## beta-SiC, Ag on the Si site, 3C polytype, charge 0, spin 3/2, about Td symmetry, nucleus: Si with 4 C at 1.89 Å, 5.34 Å from the atom with the most spin, mean of 12 alike
hybrid DFT (HSE06) results
remark: the isotropic part lacks core polarization
principal ²⁹Si hyperfine value (smallest in size): 0.41 MHz
principal ²⁹Si hyperfine value (middle in size): 0.52 MHz
principal ²⁹Si hyperfine value (largest in size): 0.57 MHz

## Si, Te–Sn complex (Te(Si)–Sn(Si)), charge +1, spin 1/2, about C3v symmetry, nucleus: Si with 3 Si at 2.33 to 2.34 Å and 1 Te at 2.63 Å, with the most spin, mean of 3 alike
hybrid DFT (HSE06) results
remark: probably depends on the cell's size; the isotropic part lacks core polarization
principal ²⁹Si hyperfine value (smallest in size): -2.07 MHz
principal ²⁹Si hyperfine value (middle in size): -2.20 MHz
principal ²⁹Si hyperfine value (largest in size): -32.9 MHz